- ζ-Nb2O5, point defect Ba_Nb: r²SCAN with HSE06 band edges (remark: the host's gap is unsure; the carriers probably lie mostly on the host's atoms) E(3+/+) - E_VBM 1.32 eV, E_CBM - E(3+/+) 2.75 eV, E(+/0) - E_VBM 1.40 eV, E_CBM - E(+/0) 2.66 eV, E(0/-) - E_VBM 1.80 eV, E_CBM - E(0/-) 2.26 eV
- Si, (C_Si + Bi_Si) complex, most favourable atomic arrangement for each defect charge: DD-r²SCAN E(0/-) - E_VBM 0.96 eV, dε(0/-1)/dP, referenced to the VBM -2 meV/GPa, d(EC − ET)/dp, 0/-1 level -15 meV/GPa
- ordered In0.25Al0.75P (P-43m, No. 215), point defect Cu_Al, alloy with an ordered atomic arrangement: DD-RSH-CAM (remark: less sure for a partly filled d or f shell; this method missed its lab check) E(0/-) - E_VBM 0.36 eV, E_CBM - E(0/-) 2.19 eV, E(-/2-) - E_VBM 1.86 eV, E_CBM - E(-/2-) 0.69 eV
- GaAs, point defect Au_Ga, M_tot = 2 μ_B at q = 0, M_tot = 1 μ_B at q = -1: r²SCAN (remark: the spin is unsure; this method missed its lab check) E(0/-) - E_VBM 0.32 eV, E_CBM - E(0/-) 0.64 eV [lab value: GaAs (F-43m): defect level above the valence band = 0.397 eV (for Au, acceptor, substitutional, DLTS), defect level above the valence band = 0.05 eV (for Au, acceptor, Hall effect)]
- ordered PbZr0.5Ti0.5O3 (R3m, No. 160), point defect Li_Zr: HSE06 (remark: the host's gap is unsure) E(+/0) - E_VBM 0.41 eV, E_CBM - E(+/0) 3.51 eV, E(0/3-) - E_VBM 0.79 eV, E_CBM - E(0/3-) 3.13 eV
- yttrium aluminum garnet (Y3Al5O12), point defect Ni_i: r²SCAN with HSE06 band edges (remark: a lower state may be missing; less sure for a partly filled d or f shell; the host's gap may be too narrow) E(2+/+) - E_VBM 3.11 eV, E_CBM - E(2+/+) 3.14 eV, E(+/0) - E_VBM 4.14 eV, E_CBM - E(+/0) 2.11 eV
- α-Al2O3, (Zn_Al + Ca_Al) complex, most favourable atomic arrangement for each defect charge: HSE06 (remark: not checked against measurements) E(0/-) - E_VBM 1.30 eV, dε(0/-1)/dP, referenced to the VBM -7 meV/GPa, d(EC − ET)/dp, 0/-1 level 58 meV/GPa
- MgO (Fm-3m), Ga on Mg's site, net spin 0 μB at charge +1 and 1 μB at charge 0: r²SCAN (remark: one charge is never the lowest (negative U); this method missed its lab check) E(+/0) - E_VBM 5.10 eV, E_CBM - E(+/0) 0.59 eV
- β-Ga2O3 (C2/m, No. 12), (V_Ga + S_O) complex, mean bond lengths 1.84 Å to the 4 O neighbours of the Ga site and 1.91 Å to the 3 Ga neighbours of the O site, net magnetization 1 μB at charge -2 and 0 μB at charge -3: r²SCAN (remark: one charge is never the lowest (negative U); this method missed its lab check) E(2-/3-) - E_VBM 2.19 eV, E_CBM - E(2-/3-) 0.83 eV
- 1T-HfSe2 (monolayer, free-standing), defect: Pt adatom: r²SCAN+rVV10 (remark: depends on the cell's size; the carrier is lower when delocalised; such values missed their lab check) E(2+/+) - E_VBM -0.33 eV, E_CBM - E(2+/+) 1.29 eV, ε(+2/+1) − E_vac -6.23 eV, E(+/0) - E_VBM -0.47 eV, E_CBM - E(+/0) 1.42 eV, ε(+1/0) − E_vac -6.37 eV
- sphalerite (ZnS), point defect Pt_Zn: G0W0@r²SCAN + r²SCAN relaxation energies (remark: spin-orbit coupling matters here, and is left out; less sure for a partly filled d or f shell; the host's gap may be too narrow; not converged with the cell's size; not checked against measurements) E(-/2-) - E_VBM 3.07 eV
- Ir atom inserted into amorphous La2Hf2O7, mean of per-cell minimum-energy sites: HSE06 on r²SCAN geometries (remark: not checked against measurements; a learned potential made the glass) E(3+/2+) - E_VBM 1.83 eV, E(2+/+) - E_VBM 2.27 eV, E(+/-) - E_VBM 3.16 eV
- monoclinic ZrO2 (P21/c, No. 14), (V_O + Ta_Zr) complex, most favourable atomic arrangement for each defect charge: HSE06 (remark: not checked against measurements) E(0/-) - E_VBM 4.91 eV, dε(0/-1)/dP, referenced to the VBM 1 meV/GPa, d(EC − ET)/dp, 0/-1 level -4 meV/GPa
- GaP, point defect V_Ga, M_tot = 1 μ_B at q = -2, M_tot = 0 μ_B at q = -3: HISS (remark: this method missed its lab check) E(2-/3-) - E_VBM 1.41 eV, E_CBM - E(2-/3-) 1.14 eV
- Ni atom inserted into amorphous In2O3, mean of per-cell minimum-energy sites: HSE06 on r²SCAN geometries (remark: not checked against measurements; a learned potential made the glass; charge or spin leaves the guest in some cells; an electronic state is unsure; this method may prefer other sites) E(3+/2+) - E_VBM 1.20 eV
- tetragonal SrTiO3 (I4/mcm, No. 140), point defect Ag_Ti, M_tot = 1 μ_B at q = 0, M_tot = 2 μ_B at q = -1: r²SCAN (remark: one charge is never the lowest (negative U); depends on the cell's size; may include a distortion of the host itself; this method missed its lab check) E(0/-) - E_VBM 0.59 eV, E_CBM - E(0/-) 1.71 eV
- C (Fd-3m), O on C's site next to a vacancy of C, net spin 0 μB at charge +2 and 1 μB at charge +1: HSE06 (remark: may be a broken-symmetry spin state) E(2+/+) - E_VBM 0.31 eV, E_CBM - E(2+/+) 4.98 eV
- ordered InAs0.25P0.75 (P-43m, No. 215), point defect Pd_i, alloy with an ordered atomic arrangement: r²SCAN+rVV10 with HSE06 band edges (remark: a lower state may be missing; less sure for a partly filled d or f shell) E(+/0) - E_VBM 0.21 eV, E_CBM - E(+/0) 0.94 eV
- bixbyite In2O3 (Ia-3, No. 206), point defect N_O, M_tot = 0 μ_B at q = +1, M_tot = 1 μ_B at q = 0: r²SCAN (remark: one charge is never the lowest (negative U); this method missed its lab check) E(+/0) - E_VBM 0.54 eV, E_CBM - E(+/0) 1.13 eV
- zinc-blende SiGe (F-43m), vacancy of Ge next to interstitial O, an ordered alloy, net spin 1 μB at charge -1 and 0 μB at charge -2: HISS (remark: the same atoms are lower as another defect; this method missed its lab check) E(-/2-) - E_VBM 1.06 eV, E_CBM - E(-/2-) 0.29 eV
- sinoite (Si2N2O), point defect Co_Si, M_tot = 4 μ_B at q = -1, M_tot = 3 μ_B at q = -2: HISS (remark: this method missed its lab check) E(-/2-) - E_VBM 3.76 eV, E_CBM - E(-/2-) 3.67 eV
- ferroelectric orthorhombic HfO2, point defect Mn_i: DD-RSH-CAM (remark: a lower state may be missing; less sure for a partly filled d or f shell; this method missed its lab check) E(+/0) - E_VBM 5.59 eV, E_CBM - E(+/0) 1.54 eV, E(0/-) - E_VBM 5.98 eV, E_CBM - E(0/-) 1.14 eV, E(-/3-) - E_VBM 6.35 eV, E_CBM - E(-/3-) 0.77 eV
- 4H-SiC (P63mc, No. 186), (N_i + S_C) complex, most favourable atomic arrangement for each defect charge: DD-r²SCAN (remark: not checked against measurements) E(+/-) - E_VBM 2.97 eV, dε(+1/-1)/dP, referenced to the VBM 5 meV/GPa, d(EC − ET)/dp, +1/-1 level -2 meV/GPa
- InP, point defect Nb_In, M_tot = 1 μ_B at q = +1, M_tot = 2 μ_B at q = 0: HSE06 E(+/0) - E_VBM 0.62 eV, E_CBM - E(+/0) 0.73 eV
- tetragonal PbTiO3 (P4mm, No. 99), point defect Au_Ti: HSE06 (remark: spin-orbit coupling matters here, and is left out; less sure for a partly filled d or f shell; the host's gap is unsure) E(-/3-) - E_VBM 1.15 eV, E_CBM - E(-/3-) 1.96 eV
- InGaZnO4 (P2/m, No. 10), (V_Ga + Hf_In) complex, cation-ordered model, 6-fold O-coordinated In site, mean neighbour distance 2.19 Å, spin moment 2 μB at charge 0 and 1 μB at charge -1: HISS (remark: one charge is never the lowest (negative U); this method missed its lab check) E(0/-) - E_VBM 1.65 eV, E_CBM - E(0/-) 2.39 eV
- β-Si3N4, (P_Si + P_Si) complex, M_tot = 1 μ_B at q = -1, M_tot = 0 μ_B at q = -2: DD-r²SCAN (remark: it has rearranged away from the named sites; one charge is never the lowest (negative U)) E(-/2-) - E_VBM 4.92 eV, E_CBM - E(-/2-) 2.03 eV
- Ga adsorbed on free-standing single-layer 2H-WSe2: r²SCAN+rVV10+SOC (remark: such values missed their lab check) E(+/0) - E_VBM 0.99 eV, E_CBM - E(+/0) 0.42 eV, ε(+1/0) − E_vac -4.10 eV, E(0/-) - E_VBM 1.73 eV, E_CBM - E(0/-) -0.32 eV, ε(0/-1) − E_vac -3.36 eV
- zircon-type HfSiO4, point defect Ta_Si: DD-RSH-CAM (remark: spin-orbit coupling matters here, and is left out; less sure for a partly filled d or f shell; this method missed its lab check) E(+/0) - E_VBM 6.24 eV, E_CBM - E(+/0) 2.65 eV, E(0/-) - E_VBM 7.46 eV, E_CBM - E(0/-) 1.43 eV, E(-/4-) - E_VBM 7.55 eV, E_CBM - E(-/4-) 1.34 eV
- Al7BN8 (Cm, No. 8), point defect Ta_i, alloy with an ordered atomic arrangement: DD-RSH-CAM (remark: a lower state may be missing; spin-orbit coupling matters here, and is left out; less sure for a partly filled d or f shell; the carriers may be the host's own; a charge may not be stable; this method missed its lab check) E(-/2-) - E_VBM 5.54 eV, E_CBM - E(-/2-) 0.35 eV
- Rh atom inserted into amorphous Ta3N5, mean of per-cell minimum-energy sites: r²SCAN+rVV10 on r²SCAN geometries (remark: not checked against measurements; a learned potential made the glass; charge or spin leaves the guest in some cells; a charge between them is left out, as it didn't stay on the guest) E(+/-) - E_VBM 1.36 eV
- anatase (TiO2), point defect Se_O: r²SCAN with HSE06 band edges (remark: the host's gap is unsure) E(4+/2+) - E_VBM 2.31 eV, E_CBM - E(4+/2+) 1.32 eV